According to r2SCAN shifted to the HSE06 gap, LiP7 (I4_1/acd, no. 142) has a RI (long-wavelength limit) of 2.88, a clamped-ion dielectric permittivity ε(∞) of 8.30, a RI at 589 nm of 3.24, a birefringence Δn at long wavelengths of 0.284, a Δn at 589 nm of 0.454 and a photon energy at which the direct absorption coefficient reaches 1 μm⁻¹ of 2.49 eV. According to r2SCAN, CuCoSe4 (P2_1/c, no. 14) has a d(log moment)/d(log volume) of 3.91 and a bulk modulus of 82.0 GPa.